Compound & Symmetry & Theory & Shear modulus μ [GPa] & Young's modulus (Y) [GPa] & lab value \\
\hline
orthorhombic PdMg4Sr & Pmma & r²SCAN & 19 & 49 & - \\
orthorhombic Mn3(BO3)2 (manganese orthoborate) & Pnnm & r²SCAN & 52 & 137 & - \\
monoclinic Pd3MnO6 & P2/m & r2SCAN+U & 74 & 197 & - \\
La6BO6N3 & Cmcm & r²SCAN & 58 & 152 & - \\
rosiaite-type strontium metaantimonate & - & r2SCAN+rVV10 & 52 & 133 & - \\
rhombohedral HoCsTe2 & R-3m & r2SCAN+rVV10 & 19 & 47 & - \\
L12 Al3Li & - & r²SCAN & 50 & 121 & - \\
pyrite-type GeN2 & - & r2SCAN+rVV10 & 254 & 585 & - \\
tetragonal InHg2AgSe4 & I-42m & r2SCAN+rVV10 & 12 & 33 & - \\
tetragonal Ga2AgAsSe2 & I-4m2 & r2SCAN+rVV10 & 23 & 62 & - \\
rhombohedral W5Ta3 & R-3m & r²SCAN & 103 & 275 & - \\
D023 InPd3 & - & r²SCAN & 54 & 145 & - \\
orthorhombic Bi4Ti3Ca & Fmmm & r²SCAN & 40 & 98 & - \\
CoSn(PO4)2 & P21/m & r2SCAN+U & 45 & 103 & - \\
orthorhombic IrFeBa4O8 & Cmmm & r²SCAN & 46 & 119 & - \\
Y7ScO12 & C2/c & r²SCAN & 67 & 176 & - \\
graţianite (MnBi2S4) & - & r2SCAN+rVV10 & 20 & 51 & - \\
monoclinic LuLi3Br6 & C2 & r²SCAN & 11 & 26 & - \\
cubic SnSe2 (tin diselenide) & Fd-3m & r²SCAN & 24 & 59 & - \\
cubic ZnBa3O & Pm-3m & r²SCAN & 15 & 38 & - \\
Nb (niobium) & - & r²SCAN & 24 & 69 & shear modulus = 37.5 GPa (bcc, polycrystal, 298 K, commercial purity), Young's modulus = 103 GPa \\
orthorhombic TiSc2O5 & Pnma & r²SCAN & 115 & 293 & - \\
tetragonal Mn2BaSb2 & I4/mmm & r²SCAN & 21 & 53 & - \\
orthorhombic AlCdSbSe & Pmn21 & r2SCAN+rVV10 & 22 & 59 & - \\